Calculated properties

With vdW-DF3-opt1, we obtain for C$_{10}$H$_8$N$_2$ in P2$_1$/c (+2% axial strain in the [001] direction) a calculated smallest direct gap of 3.193 eV. With DFT-HSE06, we obtain for Li$_8$O$_8$SnZr in Amm2 a calculated smallest direct gap of 5.085 eV.